{"formula": "methylated amorphous SiO2 (a model of SiOCH), with 2.8 Si-CH3 and 1.4 OH per nm², carrying the product of Ru(chd)(CO)3 → Ru(chd)(CO)2* + CO", "case": "reaction Ru(chd)(CO)2* + H2 → RuH(CO)2(chd·H)* (and then RuC8H10O2 leaves to the gas), 1.45 nm² cell, gas at 10 Pa", "xc": "transition-state theory on HSE06-D3(BJ)//r²SCAN+rVV10", "remark": "not checked against measurements; an upper limit; one patch of a glass that a learned potential made; the slab may have a lower form", "lg(r_net / s⁻¹) per site, competing pathways excluded, T = 150 °C": -0.6, "lg(r_net / s⁻¹) per site, competing pathways excluded, T = 250 °C": 0.0, "lg(r_net / s⁻¹) per site, competing pathways excluded, T = 350 °C": 0.4, "lg(r_net / s⁻¹) per site, competing pathways excluded, T = 450 °C": 0.7}
{"formula": "NH₂/NH-terminated β-Si₃N₄(0001) (6.0 NH₂ nm⁻², 6.0 NH nm⁻²)", "case": "cell's unreacted N-H bonds (22, held in place) around the step N-H* + SiMe3Cl → N-SiMe2Cl* + CH4, 1.5 nm² cell", "xc": "PBEsol Born charges", "remark": "not checked against measurements; the product may have lower forms; rough, from few k-points", "total IR intensity of their stretching modes after the reaction step (electric field normal to the surface) [km/mol]": 200}
{"formula": "interstitial S inside the layer in free-standing monolayer WS2 (2H) under 4% biaxial tension", "xc": "rev-vdW-DF2", "remark": "the same atoms are lower as another defect; not checked against measurements", "binding energy of the free neutral atom to the sheet (positive if bound) [eV]": -1.26}
{"formula": "Co(0001), with a full layer of H in fcc hollows", "case": "band of the in-plane vibration of H bonded to three Co (the 2nd highest in wavenumber of 4 such; 19 modes per cell), 0.8 nm² cell", "xc": "PBEsol", "remark": "not checked against measurements", "IR intensity per cell from the dynamic dipole normal to the surface [km/mol]": 0.4}